Computed values

VRuO3 [R3c] | WC | calculated band-gap energy 0.00 eV